When CrSnVO6 (P4_2nm, #102) is calculated with r²SCAN+U, the electron effective mass mn* (density of states) is 2.9 m₀, the Nc at room temperature is 1.2e+20 per cm³, the energy offset of the next same-spin conduction band is 0.02 eV, the effective mass of a hole (m*h) is 5.4 m₀, the hole density-of-states effective mass is 9.6 m₀ and the effective DOS Nv (T = 300 K) is 7.5e+20 per cm³.
We ran DFT (r2SCAN) on BiPdSe (P3m1, #156) and found that its formation energy from the elements is -0.3 eV atom⁻¹.
We ran r²SCAN+rVV10 on C12H9BrN2O (P-1, #2) and found that its mean Bader charge on carbon atoms is 0.24 e, its mean Bader charge on hydrogen atoms is 0.13 e, its mean Bader charge on oxygen atoms is -1.23 e, its mean Bader charge on nitrogen atoms is -1.32 e and its mean Bader charge on bromine atoms is -0.12 e.
We ran DFT (r2SCAN) on Ti4CoN2 (Cmcm, #63) and found that its Drude plasma frequency is 2.71 eV, its square root of the mean-square Fermi velocity is 2.83 ×10⁵ m/s, its λ × ρ0 is 20.2 ×10⁻¹⁶ Ω m², its lowest free-carrier plasma energy is 2.00 eV, its maximum Drude plasma frequency is 3.54 eV and its ρ × λ (best axis) is 12.5 ×10⁻¹⁶ Ω m².